Simulation summary

Calculations on the (100) surface of Si3Ge2Sn in I-4m2 (8.0 Å film, hydrogen-capped) with r²SCAN yield a surface energy referenced to the bulk and molecular H₂ of 0.217 J m⁻². With PBEsol+D3(BJ), we obtain for a freestanding sheet of AlPSiS in P3m1 (1-layer slab) a hole effective mass m_h* harmonically averaged over directions of 2.316 m₀. Calculations on a (110)-oriented Pd₂B surface in Pnnm (film 6.9 angstroms in thickness) with r2SCAN+SOC yield a work function φ of 4.36 eV. Calculations on H at the O position (3-fold site) in benitoite-type BaSi₄O₉ (sublattice concentration 1/18) with SevenNet-l3i5 (machine-learned potential) yield a ΔE_sub of 5.46 eV. Calculations on CaRu₄Sn₆ in I4̄2m with GGA-PBEsol yield a C33 of 196.9 GPa, a C44 of 64.88 GPa, a ν_VRH of 0.304, a v_L (polycrystal) of 4.858 km/s, a S-wave velocity of the polycrystalline material of 2.580 km/s and a θ_D from elastic constants of 311.7 K. With GGA-PBEsol, we obtain for the (010) surface of In2B2PAs3 in Cm (7.5 Å film) a γ_surf of 0.32 J m⁻². With r²SCAN, we obtain for Zn at the Al position in Ni₅Al₂Ge in C2/m (sublattice concentration 1/8) a lattice parameter a of 5.214 Å, a unit cell dimension b of 5.213 Å, a lattice parameter c of 7.204 Å, an average bond length at the dopant site (12 nearest neighbors) of 2.532 Å and a relative change in volume per atom of -0.174 %. Calculations on a (001)-oriented MgY₂Se₃ surface in I4/mmm (film 8.6 angstroms in thickness) with mBEEF yield a calculated electronic band gap of 0.00 eV. With LDA, we obtain for Cs₃RbPd₂H₄ in Amm2 a hole effective mass m_h* harmonically averaged over directions of 0.838 m₀ and an enthalpy of mixing ΔH_mix from the I4/mmm end members Cs₂PdH₂ and Rb₂PdH₂ of 5.007 meV per atom. Calculations on a (001)-oriented Rh₄InSe₈ surface in F4̄3m (film 15.8 angstroms in thickness) with HSE06 yield an electronic density of states near the Fermi level (within about 0.2 eV) of 0.315 states/eV per atom. Calculations on neutral H at an interstitial site in Zr₂Sn₃Se₁₀ in C2/m (30-atom simulation cell, with respect to the elemental phases) with GGA-PBEsol (remark: doubtful: it includes the strain energy of another functional's geometry) yield a ΔE_f of 0.31 eV. With r2SCAN+D3(BJ), we obtain for Ta₆S₁₁Br in P31m (middle one of the dopant pairs) a lattice parameter a of 5.811 Å, a lattice parameter c of 24.15 Å and a d_min(Br–Br) of 6.063 Å.